Q: What does HSE06 give for calcium trisulfide (CaS3) (Aea2, no. 41)?
A: The computed band gap is 1.95 eV.

Task: estimate the r2SCAN+D3(BJ)-ATM result for cadmium metaborate (CdB2O4) (Cccm, no. 66) (under uniaxial strain of +1.6% in the [100] direction).
Answer: energy relative to the unstrained cell 3.483 meV/atom and uniaxial stress, positive in tension 7.500 GPa

Q: What does PBEsol give for ordered ZnSe0.25Te0.75 (Pmm2, no. 25)?
A: The lowest optical phonon at the zone centre (negative if imaginary) is 48.71 cm⁻¹.

Q: What does r2SCAN give for bismuth oxyselenide (Bi2O2Se) (I4/mmm, no. 139) (under uniaxial strain of +1.5% in the [001] direction) (remark: without LO-TO splitting)?
A: The top optical phonon is 435 cm-1.

Task: estimate the WC result for Cl1 F2 Rb1 (C2/m, no. 12).
Answer: computed smallest direct gap 3.671 eV

Q: What does optB86b-vdW give for LaPd2Cd (R-3m)?
A: The energy of formation is -0.67 eV/atom.

Q: What does PBEsol give for Ni2 Si2 Zr1 (I4/mmm, no. 139) (under uniaxial strain of +0.75% in the [001] direction)?
A: The phonon-limited resistivity at 300 K is 12.2 μΩ cm.

Task: estimate the vdW-DF3-opt1 result for Hf1 N4 Nb1 Ru2 (P3m1, no. 156) (remark: doubtful: it includes the strain energy of another functional's geometry).
Answer: energy of formation -0.56 eV/atom